{"compound": "C2OsU2", "space_group": "#139", "system": "+3.6% biaxial strain in the (001) plane, other dimensions held", "method": "r²SCAN", "remark": "doubtful; without LO-TO splitting", "highest phonon wavenumber at q = 0 (without LO–TO splitting) [cm-1]": 575}
{"compound": "AsAu2PSr2", "space_group": "#187", "method": "PBEsol+D3", "remark": "without LO-TO splitting", "highest phonon wavenumber at q = 0 (without LO–TO splitting) [cm-1]": 215}